{"formula": "ordered Hg0.5Zn0.5Se0.5Te0.5", "sg": "P-4m2", "xc": "r2SCAN meta-GGA", "E_form [eV per atom]": -0.43}
{"formula": "BCo6Pb2", "sg": "P-62m", "xc": "vdW-DF-cx", "remark": "doubtful: it includes the strain energy of another functional's geometry", "E_form [eV per atom]": 0.29}
{"formula": "NbWS4", "sg": "P2/m", "xc": "r²SCAN+rVV10", "E_form [eV per atom]": -0.95}
{"formula": "GaSc5Te4", "sg": "I4/m", "xc": "DFT (PBEsol)", "E_form [eV per atom]": -1.07}
{"formula": "ordered Sn0.6Ge0.1Si0.3", "sg": "R3m", "xc": "MS0", "remark": "doubtful: it includes the strain energy of another functional's geometry", "E_form [eV per atom]": 0.18}
{"formula": "Pd4Sc3Ti", "sg": "I4/mmm", "xc": "r2SCAN meta-GGA", "E_form [eV per atom]": -0.80}
{"formula": "La4Zn2Al", "sg": "R-3m", "xc": "HSE06 hybrid DFT", "E_form [eV per atom]": -0.25}
{"formula": "HgNaPbSb", "sg": "F-43m", "xc": "LAK", "E_form [eV per atom]": -0.16}
{"formula": "HfMnSe4", "sg": "C2/m", "xc": "HSE06 hybrid DFT", "remark": "doubtful: it includes the strain energy of another functional's geometry", "E_form [eV per atom]": -0.97}
{"formula": "Cu3Hf8Ni", "sg": "P4/mmm", "xc": "DFT-LDA", "remark": "doubtful: it includes the strain energy of another functional's geometry", "E_form [eV per atom]": -0.17}
{"formula": "AlNb2Pt5", "sg": "Pmmm", "xc": "MS-B86bl", "remark": "doubtful: it includes the strain energy of another functional's geometry", "E_form [eV per atom]": -0.60}
{"formula": "Mo5Ta2", "sg": "I4/mmm", "xc": "r²SCAN+SOC", "E_form [eV per atom]": -0.16}